Computed values

crystal; symmetry; system; theory; average volume per atom [Å³ per atom]
TiRuIrAl; P4mm; +2% uniaxial strain along [110]; DFT-PBEsol; 14